Calculated properties

Within r2SCAN+rVV10, a surface O atom (bonded to H and Ga, and to Zr of the adsorbate; accepting an H bond from O; 0.6 Å below the adsorbate-free surface's top heavy atom) beside the adsorbed product of the step O-H* + Zr(NMe2)4 → O-Zr(NMe2)3* + HNMe2 on hydroxyl-terminated beta-Ga$_{2}$O$_{3}$ (010) surface carrying 5.8 OH/nm² at terminal sites and 5.8 OH/nm² at bridging sites (coverage 0.73 per nm²) (remark: the product may have lower forms) is found to have an O–H bond length of 0.96 angstrom, an O–Ga bond length of 2.13 angstrom, a bond length between surface O and adsorbate Zr of 2.25 angstrom and a length of the hydrogen bond accepted from oxygen, measured between H and the acceptor of 1.63 angstrom.
Within r2SCAN+rVV10, a surface O atom (bonded to H and 2 Al, and to Al of the adsorbate; donating 2 H bonds to O; 0.2 Å above the adsorbate-free surface's top heavy atom) beside intact adsorbed Al2Me6 on hydroxylated α-Al$_{2}$O$_{3}$(0001) slab carrying 15.3 bridging OH groups per square nanometer of surface (coverage 0.73 per nm²) (remark: partly dissociated, with a bond stretched by over 18%) is found to have an O–H bond length of 0.99 angstrom, a smallest bond length d(O–Al) of 1.91 angstrom, a length of the longest oxygen–aluminum bond of 2.20 angstrom, a bond length between surface O and adsorbate Al of 1.90 angstrom and a min. donated HB length (H···O) of 2.01 angstrom.
A surface O atom (bonded to H and 2 Hf, and to Ti of the adsorbate; 0.1 Å above the adsorbate-free surface's top heavy atom) beside the adsorbed product of the step O-H* + Ti(OiPr)4 → O-Ti(OiPr)3* + iPrOH on hydroxylated monoclinic HfO2(001), with 7.6 bridging OH per nm² (coverage 0.95 per nm²) was studied in r2SCAN+rVV10 (remark: the product may have lower forms), where its O–H bond length equals 0.96 angstrom, its smallest bond length d(O–Hf) equals 2.18 angstrom, its length of the longest oxygen–hafnium bond equals 2.33 angstrom and its bond length between surface O and adsorbate Ti equals 2.11 angstrom.
A surface O atom (bonded to H and 2 Zr, and to Ti of the adsorbate; 0.1 Å above the adsorbate-free surface's top heavy atom) beside the adsorbed product of the step O-H* + Ti(OiPr)4 → O-Ti(OiPr)3* + iPrOH on hydroxyl-covered monoclinic ZrO$_{2}$(001) with a bridging OH density of 7.5 × 10¹⁴ cm⁻² (coverage 0.93 per nm²) was studied in r2SCAN+rVV10 (remark: the product may have lower forms), where its O–H bond length equals 0.96 angstrom, its smallest bond length d(O–Zr) equals 2.21 angstrom, its length of the longest oxygen–zirconium bond equals 2.34 angstrom and its bond length between surface O and adsorbate Ti equals 2.11 angstrom.